Calculated properties

formula  case  method  remark  E_max(proposed path) − E(gas-phase reactant) [eV]
SiH2I2* → SiHI2* + H* step on Si-terminated TaSi2(10-12) at a N(CH3)2 precoverage of 3.9 nm⁻²  A = 1.53 nm²  optB88-vdW//rev-vdW-DF2  the same calculation in rev-vdW-DF2 missed its lab check on clean surfaces' barriers; the layer rearranges into a higher form than its reference, and a lower one may exist; the barrier may be far too high, as the top wasn't joined to the reactant; any barrier to entering the layer is left out; no saddle, as the path falls straight to the products  0.25
SiH3CH3* → SiH2CH3* + H* step on Si-terminated CoSi2(111) at a CH2CHCH2 precoverage of 6.3 nm⁻²  A = 1.12 nm²  RPBE//rev-vdW-DF2  the surface itself rearranges; the search may have missed a lower arrangement of the layer; no saddle was found on the path  2.82
dissociation of Si2H6* into SiH3SiH2* and H* on the Si-terminated TiSi(210) surface (lattice parameters b < c < a)  -  rev-vdW-DF2  this method missed its lab check; the barrier may be far too high, as the path may not begin at the reactant's lowest pose; no saddle, as the path falls straight to the products  -1.61
the reaction Al(CH3)2Cl* → Al(CH3)Cl* + CH3* on Al/Co-terminated CoAl(110) precovered with 17.6 Co per nm²  0.91 nm² cell  r²SCAN+rVV10//rev-vdW-DF2  the same calculation in rev-vdW-DF2 missed its lab check on clean surfaces' barriers; the energy of spin polarization is rev-vdW-DF2's; no saddle, as the path falls straight to the products; the slab's lower magnetic state isn't used; a reactant or product has no intact minimum; further bonds break past the saddle  -2.61
the reaction SiHI3* → SiI3* + H* on Ni/Si-terminated NiSi(010) (axes b < a < c)  -  r²SCAN+rVV10//rev-vdW-DF2  the same calculation in rev-vdW-DF2 missed its lab check; no saddle was found on the path; a reactant or product has no intact minimum  -2.34
reaction Al(CH3CH(CH2)CH3)2(Me-amd)* → Al(CH3CH(CH2)CH3)2* + Me-amd* on Al/Cu-terminated η2-CuAl(001) (axes b < c < a)  Me-amd: N,N'-dimethylacetamidinate  RPBE//rev-vdW-DF2  no saddle, as the path falls straight to the products; the top lies below the separated reactants or products  0.05
reaction Al(iPr-amd)(C2H5)2* → Al(C2H5)2* + iPr-amd* on Al-terminated Ni2Al3(10-11)  iPr-amd: N,N'-diisopropylacetamidinate  RPBE//rev-vdW-DF2  no saddle was found on the path  1.12
the reaction Ru(Me-amd)2(CO)2* → Ru(Me-amd)(CO)2* + Me-amd* on Al-terminated RuAl(100) precovered with 22.3 Ru per nm²  1.61 nm² cell, Me-amd: N,N'-dimethylacetamidinate  rev-vdW-DF2  this method missed its lab check on clean surfaces' barriers; the surface itself rearranges; the layer rearranges into a higher form than its reference, and a lower one may exist; the search may have missed a lower arrangement of the layer; no saddle, as the path falls straight to the products  -6.67
reaction Cu(Me-amd)* → Cu(CH3NC(CH3)NCH2)* + H* on Al-terminated θ-CuAl2(001) precovered with 15.7 Al per nm²  1.46 nm² cell, Me-amd: N,N'-dimethylacetamidinate  rev-vdW-DF2  this method missed its lab check on clean surfaces' barriers; the surface itself rearranges; no saddle was found on the path  -3.28
MoBr4* → MoBr3* + Br* step on Si-terminated Mo3Si(110) at a CH3 precoverage of 7.4 nm⁻²  A = 1.35 nm²  RPBE//rev-vdW-DF2  the layer has a lower arrangement that the search missed; the barrier may be far too high, as the top wasn't joined to the reactant; any barrier to entering the layer is left out; no saddle, as the path falls straight to the products  3.51
Ir(acac)(CO)2* = Ir(CO)2* + acac* on Ir(111) (Al precoverage 11.2 nm⁻²)  1.61 nm² cell, acac: acetylacetonate  r²SCAN+rVV10//rev-vdW-DF2  the same calculation in rev-vdW-DF2 missed its lab check on clean surfaces' barriers; the surface itself rearranges; the layer rearranges into a higher form than its reference, and a lower one may exist; the search may have missed a lower arrangement of the layer; no saddle was found on the path  -4.30
MoOF4* → MoF4* + O* on Mo(110) precovered with 10.7 F/nm²  A = 1.12 nm²  optB88-vdW//rev-vdW-DF2  the same calculation in rev-vdW-DF2 missed its lab check on clean surfaces' barriers; the layer has a lower arrangement that the search missed; the layer rearranges into a higher form than its reference, and a lower one may exist; the barrier may be far too high, as the top wasn't joined to the reactant; no saddle, as the path falls straight to the products  -1.98